DFT results

- fragmentation of gaseous SiCl<sub>3</sub>(NSi<sub>2</sub>H<sub>6</sub>) into SiCl<sub>3</sub> and NSi<sub>2</sub>H<sub>6</sub>⁻ upon electron capture: r2SCAN-D4//ωB97X-D3(BJ) (remark: not checked against measurements) minimum energy thermochemically required for the reaction at 0 K 1.70 eV
- gas-phase dissociative ionization e⁻ + BCl(NMe2) → B(NMe2) + Cl⁺ + 2 e⁻: PBE0-D3(BJ)//ωB97X-D3(BJ) (remark: not checked against measurements) minimum energy thermochemically required for the reaction at 0 K 17.00 eV
- gas-phase dissociative ionization e⁻ + 1,4-C6H4F2 → C6H4F⁺ (SMILES Fc1cc[c]cc1) + F + 2 e⁻, parent molecule: 1,4-difluorobenzene: B2GP-PLYP-D3(BJ)//ωB97X-D3(BJ) (remark: this method's mean absolute error is over its lab check's limit) minimum energy thermochemically required for the reaction at 0 K 13.92 eV
- dissociative electron capture by CrI to give Cr + I⁻ in the gas phase: B2GP-PLYP-D3(BJ)//ωB97X-D3(BJ) (remark: not checked against measurements) minimum energy thermochemically required for the reaction at 0 K -0.19 eV
- InH<sub>2</sub>⁺ formation from gas-phase InH<sub>3</sub> (e⁻ + InH<sub>3</sub> → InH<sub>2</sub>⁺ + H + 2e⁻): PBE0-D3(BJ)//ωB97X-D3(BJ) (remark: not checked against measurements) minimum energy thermochemically required for the reaction at 0 K 9.62 eV
- gas-phase dissociative ionization e⁻ + SiH2(thf) → SiH2⁺ + THF + 2 e⁻, thf: tetrahydrofuran: r2SCAN-D4//ωB97X-D3(BJ) (remark: not checked against measurements) minimum energy thermochemically required for the reaction at 0 K 9.90 eV
- gas-phase dissociative electron attachment e⁻ + Ta(OEt)4 → Ta(OEt)3⁻ + OEt: r2SCAN-D4//ωB97X-D3(BJ) (remark: not checked against measurements; a structure keeps a stray imaginary mode) minimum energy thermochemically required for the reaction at 0 K 4.18 eV
- gas-phase EI fragmentation pathway CrF<sub>3</sub> + e⁻ → CrF<sub>2</sub> + F⁺ + 2e⁻: ωB97M-V//ωB97X-D3(BJ) (remark: not checked against measurements) minimum energy thermochemically required for the reaction at 0 K 22.00 eV
- fragmentation of gaseous TaF(NH<sub>2</sub>) into TaF and NH<sub>2</sub>⁻ upon electron capture: ωB97M-V//ωB97X-D3(BJ) (remark: not checked against measurements; a ground state's spin is unsure) minimum energy thermochemically required for the reaction at 0 K 3.82 eV
- CHF<sub>2</sub>CH<sub>2</sub>CF<sub>2</sub> + F⁻ channel of DEA to gaseous CF<sub>3</sub>CH<sub>2</sub>CHF<sub>2</sub>, parent molecule: 1,1,1,3,3-pentafluoropropane: r2SCAN-D4//ωB97X-D3(BJ) (remark: not checked against measurements) minimum energy thermochemically required for the reaction at 0 K 1.95 eV
- gas-phase dissociative electron attachment e⁻ + SiH3(NMe2) → SiH3 + NMe2⁻: PBE0-D3(BJ)//ωB97X-D3(BJ) (remark: not checked against measurements) minimum energy thermochemically required for the reaction at 0 K 3.20 eV
- the gas-phase dissociative electron attachment e⁻ + Ge(OH)(Me-amd) → Ge(OH) + Me-amd⁻, Me-amd: N,N'-dimethylacetamidinato: ωB97M-V//ωB97X-D3(BJ) (remark: not checked against measurements) minimum energy thermochemically required for the reaction at 0 K 1.95 eV
- dissociative ionization of gaseous ZrH by electron impact to give Zr + H⁺ + 2 e⁻: B2GP-PLYP-D3(BJ)//ωB97X-D3(BJ) (remark: not checked against measurements; a ground state's spin is unsure; an atom's spin-orbit lowering may be too small) minimum energy thermochemically required for the reaction at 0 K 15.96 eV
- gas-phase DEA reaction e⁻ + CS → C⁻ + S: PBE0-D3(BJ)//ωB97X-D3(BJ) (remark: not checked against measurements) minimum energy thermochemically required for the reaction at 0 K 5.80 eV
- the gas-phase dissociative electron attachment e⁻ + ZrCl4(NCMe) → ZrCl3(NCMe) + Cl⁻, NCMe: acetonitrile: r2SCAN-D4//ωB97X-D3(BJ) (remark: not checked against measurements) minimum energy thermochemically required for the reaction at 0 K 1.08 eV
- SbF<sub>2</sub> + F⁻ channel of DEA to gaseous SbF<sub>3</sub>: CCSD(T)//ωB97X-D3(BJ) (remark: not checked against measurements) minimum energy thermochemically required for the reaction at 0 K 1.71 eV
- gas-phase ion-pair formation e⁻ + GeMe(NH2) → Ge(NH2)⁺ + CH3⁻ + e⁻: r2SCAN-D4//ωB97X-D3(BJ) (remark: not checked against measurements) minimum energy thermochemically required for the reaction at 0 K 9.65 eV
- electron-impact fragmentation of GeH<sub>2</sub>FCl gas into the cation GeH<sub>2</sub>F⁺ and the atomic anion Cl⁻: PBE0-D3(BJ)//ωB97X-D3(BJ) (remark: not checked against measurements) minimum energy thermochemically required for the reaction at 0 K 8.93 eV
- electron-impact fragmentation of CHClI<sub>2</sub> gas into the cation CHI<sub>2</sub>⁺ and the atomic anion Cl⁻: B2GP-PLYP-D3(BJ)//ωB97X-D3(BJ) (remark: not checked against measurements) minimum energy thermochemically required for the reaction at 0 K 7.23 eV
- gas-phase ion-pair formation e⁻ + AsH2(SMe) → AsH(SMe)⁺ + H⁻ + e⁻: CCSD(T)//ωB97X-D3(BJ) (remark: not checked against measurements) minimum energy thermochemically required for the reaction at 0 K 9.69 eV
- the gas-phase ion-pair formation e⁻ + BFBr → BBr⁺ + F⁻ + e⁻: PBE0-D3(BJ)//ωB97X-D3(BJ) (remark: not checked against measurements) minimum energy thermochemically required for the reaction at 0 K 11.90 eV
- electron-impact fragmentation of CuCl(OH<sub>2</sub>) gas into the cation Cu(OH<sub>2</sub>)⁺ and the atomic anion Cl⁻: PBE0-D3(BJ)//ωB97X-D3(BJ) (remark: not checked against measurements) minimum energy thermochemically required for the reaction at 0 K 7.44 eV
- gas-phase ion-pair formation e⁻ + CF3SO3H → CF3SO2⁺ (as loosely held pieces) + OH⁻ + e⁻, parent molecule: trifluoromethanesulfonic acid: r2SCAN-D4//ωB97X-D3(BJ) (remark: not checked against measurements) minimum energy thermochemically required for the reaction at 0 K 11.50 eV
- CF<sub>3</sub>CCF<sub>2</sub>⁻ + F dissociation channel of electron attachment to an isolated C<sub>3</sub>F<sub>6</sub> molecule, parent molecule: hexafluoropropene: r2SCAN-D4//ωB97X-D3(BJ) (remark: not checked against measurements) minimum energy thermochemically required for the reaction at 0 K 2.15 eV